Calculated properties

Crystal & Symmetry & System & Method & Remark & Result \\
\hline
titanium niobium vanadium nitride TiNb2V3N6 & P1, triclinic & - & MS1 & - & DOS near EF (about ±0.4 eV) 0.519 states/eV per atom \\
ordered Hf0.5Zr0.5GeO4 & Pm, monoclinic & substitutional Ga on the Ge site (Ga_{Ge}) (site 2 of 2), 1 in every 8 substituted & HSE06 hybrid DFT & doubtful: the moment doesn't fit the electron count, so bands are partly filled on this k-mesh & calculated max. energy gap near EF 3.706 eV; calculated energy gap between occupied and unoccupied states 0.000 eV; cell spin magnetic moment 0.500 μ_B; maximum spin magnetic moment on a single atom 0.088 μ_B \\